According to r2SCAN+rVV10, a single Nb adatom at a B step (with a triangular microfacet) of Zn(0001) (remark: this method missed its lab check on metal adatoms; probably depends on the cell's size; one such structure, met by chance) has an adsorption energy from the free atom, once it has entered or rearranged the surface of -5.356 eV.
At the PBE0-D3(BJ)/SMD//B3LYP-D4 level, the aqueous-phase reaction of H3PO4, aided by H3O⁺, with the silicon nitride model compound Si(NH2)F2-N(SiH3)2 to break the Si–N bond (3 further explicit waters, etchant at 1 mol/L, its parts already together, an alternative to the lowest path found, associative path) (remark: this method missed its lab check; rough, as a constrained structure stands in for a saddle; ωB97M-V's Si-N barriers are far below those from measured etch rates) shows a Gibbs energy barrier at 25 °C (largest rise from the reactants or any minimum reached first) of 32.1 kJ/mol.